DFT results

At the LDA level, a Pu<sub>2</sub>Ni<sub>2</sub>Sn(100) slab (P4/mbm, no. 127) (3.5 Å film) (remark: not the ground state) shows a WF of 3.16 eV.
At the r2SCAN level, a slab model of the (100) surface of RbO<sub>2</sub> (about 10 Å thick, with Ba for the outermost Rb) shows a WF of 3.78 eV.
At the PBEsol level, a ZrV<sub>4</sub>Ru<sub>5</sub>(110) slab (P4/mmm, no. 123) (8.4 Å film) shows a WF of 4.65 eV.
At the r2SCAN level, a Co<sub>3</sub>Ga<sub>4</sub>(0001) slab (R-3m, no. 166) (12.8 Å film) shows a WF of 4.79 eV.
At the PBEsol level, a WTaAs<sub>3</sub>(100) slab (C2/m, no. 12) (11.0 Å film) shows a WF of 4.95 eV.
At the PBEsol level, a MnFe<sub>2</sub>Ni<sub>2</sub>(110) slab (P4/mmm, no. 123) (6.9 Å film) (remark: doubtful) shows a WF of 4.65 eV.
At the PBEsol level, the (001) surface of FeAl (Imma) (4.1 Å film) shows a WF of 4.46 eV.
According to r2SCAN, a HfCuGe<sub>2</sub>(101) slab (P4/nmm, no. 129) (6.9 Å film) has a WF of 4.99 eV.
At the r2SCAN+SOC level, a VW<sub>4</sub>Si<sub>10</sub>(010) slab (Fmmm, no. 69) (7.8 Å film) shows a WF of 4.53 eV.
According to r2SCAN, a slab model of the (010) surface of Hf<sub>2</sub>TiIrO<sub>8</sub> (about 10 Å thick ({110} on the underlying tetragonal axes)) has a WF of 5.70 eV.
According to WC, a Sr<sub>4</sub>RhPt(001) slab (C2/c, no. 15) (8.3 Å film) has a WF of 1.63 eV.
According to MS1, the (110) surface of TiV4Pt5 (P4/mmm) (7.6 Å film) has a WF of 4.67 eV.
Experiment gives InAs (F-43m) a work function of 4.9 eV (single crystal, (110) face, cleaved facet). At the PBEsol level, a rock-salt InAs(110) slab (Fm-3m, no. 225) (8.0 Å film) shows a WF of 4.77 eV.
According to LDA, Ti substituting for V (13-fold site) in a sheet of V3S2 (6.67% Ti) (remark: doubtful) has a WF of 4.59 eV.
At the TM level, the (010) surface of CrIrNi (P21/m) (6.2 Å film) shows a WF of 5.28 eV.
At the optPBE-vdW level, a Mn<sub>5</sub>Ge(100) slab (Cmmm, no. 65) (7.4 Å film) (remark: doubtful) shows a WF of 4.73 eV.
According to PBEsol, the (001) surface of ScIrGa (Pnma) (3.7 Å film) has a WF of 3.93 eV.
According to rev-vdW-DF2, a Ta<sub>4</sub>SnC<sub>2</sub>As(11-20) slab (P-6m2, no. 187) (8.1 Å film) has a WF of 4.40 eV.
At the HSE06 level, the (100) surface of Ag8Ge (I4/mmm) (12.9 Å film) shows a WF of 4.04 eV.
According to r2SCAN+D3(BJ)-ATM, a MgScZrIr(110) slab (F-43m, no. 216) (14.1 Å film) (remark: doubtful: the cells may differ in a second way, such as a distortion that only some of them made, so their differences needn't come from the stated change) has a WF of 3.10 eV.
At the HSE06 level, a (010) film of Mn2Rh3Ge (about 13 Å thick (on the ordered crystal's own axes), with Cr for the outermost Mn) shows a WF of 4.54 eV.
According to r2SCAN+SOC, a MgRuRhSi(110) slab (F-43m, no. 216) (8.4 Å film) has a WF of 4.29 eV.
At the r2SCAN level, an ordered Ta<sub>0.1</sub>Nb<sub>0.9</sub>(110) slab (P4/mmm, no. 123) (4.6 Å film) shows a WF of 4.46 eV.
According to EV93, a (110) film of Y4RuCu3 (about 7 Å thick) has a WF of 2.93 eV.
According to HSE06, a slab model of the (110) surface of La<sub>2</sub>AuGe (about 10 Å thick (on the ordered crystal's own axes), with Y for the outermost La) has a WF of 3.43 eV.
According to PBEsol+SOC, a 2D sheet of HfZrVS<sub>6</sub> (R3, no. 146) (1 layer) has a WF of 5.96 eV.
According to HSE06, a LiNbIrAl(110) slab (F-43m, no. 216) (6.5 Å film) (remark: doubtful) has a WF of 3.73 eV.
At the HSE06 level, a GaGeSb(10-11) slab (R-3m, no. 166) (14.5 Å film) shows a WF of 4.60 eV.
At the r2SCAN+SOC level, a TiPt<sub>2</sub>(010) slab (Immm, no. 71) (7.5 Å film) shows a WF of 4.55 eV.
At the PBEsol level, a Nb<sub>2</sub>W<sub>8</sub>Mo(001) slab (C2/m, no. 12) (6.8 Å film) shows a WF of 4.00 eV.
According to r2SCAN, a Fe<sub>3</sub>Sn(111) slab (Pm-3m, no. 221) (6.5 Å film) has a WF of 4.53 eV.
At the LDA level, the (110) surface of FeN4 (P-1) (7.1 Å film) shows a WF of 5.63 eV.